TaMoB2 (Amm2) | DFT (r2SCAN) | calculated band gap: 0.00 eV
CsZr4Ga2Sn2 (Cmmm) | DFT (r2SCAN) | calculated band gap: 0.00 eV
BaMgTe2 (Pnma) | hybrid DFT (HSE06) | calculated band gap: 2.34 eV
Ba2AuO3 (C2/m) | G0W0 with spin-orbit coupling | calculated band gap: 2.73 eV
Y3Hf2Ge3 (P63/mcm) | DFT (r2SCAN) | calculated band gap: 0.00 eV
ZnAl2SiN4 (Pmn21) | hybrid DFT (HSE06) | calculated band gap: 5.25 eV
Mg4B6O13 (I-43m) | HSEsol | calculated band gap: 6.69 eV
Ti3NbN4 (Cmmm) | DFT (r2SCAN) | calculated band gap: 0.00 eV